DFT results

Crystal  Space group  System  Functional  Remark  Result
bare (001) face of TiSi₂ in the C54 structure (Strukturbericht notation)  -  full inhibitor layer of butanal (bound by butanal → C4H7O* + H*), 1.57 nm² cell, 3.8 molecules per nm²  rev-vdW-DF2//r²SCAN+rVV10  r2SCAN+rVV10 missed its lab check on layers' densities and losses; the slab has a lower form  mean reaction energy per molecule -1.53 eV; energy change on re-adsorption of the most loosely bound inhibitor molecule -0.96 eV
wurtzite GaN  P6₃mc, #186  Nᵢ-B_{Ga} complex, charge +2, spin 1/2, about Cs symmetry, nucleus: N with 1 B at 1.47 Å and 3 Ga at 1.98 to 2.12 Å, 2.41 Å from the atom with the most spin  DFT-HSE06  -  smallest-magnitude principal value of the ¹⁴N hyperfine tensor 4.96 MHz; intermediate-magnitude principal value of the ¹⁴N hyperfine tensor 5.02 MHz; largest-magnitude principal value of the ¹⁴N hyperfine tensor 9.27 MHz; core polarisation term of the ¹⁴N isotropic HFCC -1.22 MHz
electron-impact ion-pair formation from gas-phase WCl₂Br₃ giving WClBr₃⁺ and Cl⁻  -  -  ωB97M-V//ωB97X-D3(BJ)  not checked against measurements  thermodynamic energy threshold E_thr at 0 K 7.03 eV
low-density amorphous InGaZnO₄ (5.53 g/cm³)  -  O atom (bonded to 1 Ga and 2 Zn; 1.55 Å from the defect) at interstitial H (charge +1; as a hydroxyl; nearest metals Zn at 2.3 Å, Ga at 2.5 Å, In at 2.6 Å, Zn at 2.8 Å and In at 2.9 Å)  DFT-r2SCAN  not checked against measurements; a learned potential made the glass; without the cell's charged background, about 0.2 eV higher per unit of positive charge; with the core hole its sign may differ  initial-state oxygen 1s core-electron binding energy minus its mean value in the film without defects 0.35 eV; O 1s binding energy shift in the initial-state approximation, relative to the same atom without the defect 0.48 eV
cubic Y2O3  Ia-3  interstitial H, charge +1  DFT-r2SCAN  -  mean Bader charge on 2 Y atoms at 3.1 Å from the defect centre 2.21 e; net atomic charge from Bader analysis for one Y atom 3.2 Å from the center of the defect 2.20 e; net atomic charge from Bader analysis for one O atom 3.4 Å from the center of the defect -1.47 e; net atomic charge from Bader analysis for one O atom 3.6 Å from the center of the defect -1.46 e; net atomic charge from Bader analysis for one Y atom 3.7 Å from the center of the defect 2.20 e; net atomic charge from Bader analysis for one O atom 3.7 Å from the center of the defect -1.47 e
Cu2O(100) with 5.6 bridging OH per nm² (a model of copper's native oxide)  -  reaction Mo(cht)(CO)3 → C10H7MoO3* + H* (by C-H scission; Mo(cht)(CO)3 = tricarbonyl(cycloheptatriene)molybdenum), 1.43 nm² cell, gas at 10 Pa  transition-state theory on r²SCAN+rVV10  this method missed its lab check on sticking probabilities; with estimated vibrations  log10(ν / s⁻¹) of the reaction out of the adsorbed state at 250 °C 11.8; log10 of the forward rate constant from the adsorbed state (s⁻¹) at 250 °C -2.2
clean Au(111)  -  ordered monolayer of the phosphonic acid C12H27O3P (R-PO(OH)2 → RPO3* + H2, R = dodecyl), 4.58 molecules per nm², 1 per cell  rev-vdW-DF2  without the herringbone reconstruction  number of gauche defects in the tails 0 per cell; mean count of surface attachment bonds 3 per molecule; average length of the bonds between the molecule's oxygen and surface gold 2.13 Å
gaseous As(OMe)3⁻  -  doublet, anion of: trimethoxyarsine  ωB97X-D3(BJ)  the ion is at best metastable  min. As-O distance (centre to ligand) 1.819 Å; longest centre–ligand distance r_max(As–O) 2.054 Å; smallest oxygen–arsenic–oxygen angle 86 °; maximum O–As–O valence angle 173 °
RhAl  Pm-3m, #221  substitutional Ti on the Rh sublattice at an anti-phase boundary on (110), with a shift of 1/2[1-11], after sliding sideways from the ideal structure  PBEsol on r²SCAN geometries  not checked against measurements; the guest's magnetic state differs between sites  E_seg at the site nearest the fault plane, negative for binding -0.861 eV
electron-induced loss of a singly charged sulfur cation from gas-phase WS₂ leaving neutral WS and 2 free electrons  -  -  r²SCAN-D4//ωB97X-D3(BJ)  not checked against measurements; a ground state's spin is unsure  thermodynamic energy threshold E_thr at 0 K 16.13 eV
reaction Ru(dmbd)(CO)2* → Ru(dmbd)(CO)* + CO* on Ru(10-15)  -  dmbd: 2,3-dimethylbutadiene  harmonic transition-state theory on r²SCAN+rVV10//rev-vdW-DF2  the same calculation in rev-vdW-DF2 missed its lab check on barriers; the barrier may be far too high, as the path may not begin at the reactant's lowest pose; the path may not begin at the reactant's pose  log10(k_rev/s⁻¹) at 300 °C, per site at unit coverages 6.8
low-density non-crystalline SiO₂  -  reaction Si-O + HF → Si-F + H-O of one molecule with one Si-O bond, at one 1.62 Å bond picked as typical, with the attacked Si bonded to 4 O, and the leaving O to 2 Si at an angle of 129° to the bond  r²SCAN on r²SCAN+rVV10 geometries  barely checked against measurements; the glass is a bond-switching model; probably about 0.2 eV too low, to judge by coupled cluster on molecules  ΔE‡ (relative to the separated gas molecule and glass) 0.99 eV; activation energy Ea from the lowest-energy pre-reaction state at the bond 1.32 eV
gas-phase dissociation GaMe3(NCMe)⁺ → GaMe2(NCMe) + CH3⁺  -  NCMe: acetonitrile  ωB97M-V//ωB97X-D3(BJ)  not checked against measurements  E_diss at 0 K 5.52 eV
adsorbed AlH(CH₃)₂ on the Al-terminated γ-TiAl(110) surface  -  -  rev-vdW-DF2  this method missed its lab check on binding energies  harmonic free energy of adsorption at 10 Pa and 200 °C -0.23 eV; harmonic free energy of adsorption at 10 Pa and 300 °C 0.05 eV; harmonic free energy of adsorption at 10 Pa and 400 °C 0.32 eV
non-crystalline In–Ga–Zn oxide with [In]:[Ga]:[Zn] = 2:1:1  -  In atom (neighbours O at 2.06, 2.09, 2.15, 2.22 and 2.57 Å; nearest metal Ga at 3.23 Å; 4.42 Å from the defect) at an O vacancy (charge +1; the missing O was bonded to 3 In and 1 Zn; nearest metals In at 2.0 Å, Zn at 2.1 Å, In at 2.3 Å, In at 2.3 Å and In at 3.7 Å)  DFT-r2SCAN  a learned potential made the glass; it may ionize in a larger cell; this form is never the stable one in HSE06  integrated s spin density within the atom's PAW sphere 0.012 electrons; p-orbital spin population in the atom's PAW sphere 0.006 electrons; d-orbital spin population in the atom's PAW sphere 0.000 electrons
4H-SiC:N (P63mc, 0.781% of C sites, [N] = 3.8×10²⁰ cm⁻³)  -  periodic array of neutral dopants, site beside 4 Si (hexagonal), at the undoped r2SCAN lattice, site symmetry 3m, no spin-orbit coupling  DFT-r2SCAN  the same calculation in HSE06 missed its lab check; another form is close in energy, and other methods may prefer it  calculated shift in bandgap energy from the undoped to the doped crystal (host-like band edges) -0.007 eV
the reaction Al(C2H5)2F* → Al(C2H5)F* + C2H5* on Al-terminated RuAl(100)  -  -  harmonic transition-state theory on RPBE//rev-vdW-DF2  -  200 °C forward rate constant, log10(k/s⁻¹) 4.6; 300 °C forward rate constant, log10(k/s⁻¹) 6.0; 400 °C forward rate constant, log10(k/s⁻¹) 7.1; log10(k_rev/s⁻¹) at 300 °C, per site at unit coverages 7.4; log10 of the fraction of gas-phase collisions with the surface that lead to reaction at 300 °C -4.5
the gas-phase reaction AlH2(dmap) → AlH(CH3N(CH3)CH2CH(CH2)O) + H2  -  dmap: 1-dimethylamino-2-propoxide  PBE0-D3(BJ)  the same calculation in ωB97M-V missed its lab check on main-group barriers  ΔH‡_298 (single step) 240.7 kJ/mol; activation entropy at 298 K and 1 bar (one step) -21 J/(mol K)
the gas-phase dissociation AlCl2(NMe3) → AlCl2 + NMe3  -  -  CCSD(T)//ωB97X-D3(BJ)  not checked against measurements  bond dissociation energy at 0 K 1.48 eV
Si₂H₆ adsorbate on Mo(111)  -  -  rev-vdW-DF2  some starts fell apart, so it may be short-lived  minimum adsorbate–surface Si–Mo distance 2.60 Å; minimum adsorbate–surface H–Mo distance 1.85 Å; d_max(Si-H) within the adsorbate 1.78 Å; Si–Si bond length in the adsorbate 2.35 Å
O adatom on Rh(111) precovered with 4.0 Cl atoms per nm²  -  1.01 nm² cell  rev-vdW-DF2  -  minimum adsorbate–surface O–Rh distance 1.99 Å
rutile TiO2 with 2 Ga for Ti and 1 O vacancy in 8 formula units  -  lowest arrangement found, (110) film clamped to the lattice of SnO2, space group P1  r²SCAN+rVV10  not checked against measurements; for one orientation of the dopants  average Ga bond length 1.924 Å; smallest nearest-neighbor distance around Ga 1.879 Å; ECN of Ga 4.4; largest gallium shift from the ideal position 0.62 Å; average Ti bond length 1.927 Å; smallest nearest-neighbor distance around Ti 1.754 Å
Nb2N  P-31m  W on Nb's site, rich limits set by the pure elements or spontaneous vacancies, ignoring other compounds  PBEsol on r²SCAN geometries  not checked against measurements  heat of solution of bulk tungsten at the Nb-rich limit 1.21 eV; heat of solution of bulk tungsten at the N-rich limit -0.40 eV
Na interstitial in a-ZrSiO₄  -  charge +1, mean over cells  r²SCAN+rVV10 on r²SCAN geometries  not checked against measurements; a learned potential made the glass  diffusion barrier for 10 Å of travel starting at the global-minimum site 1.65 eV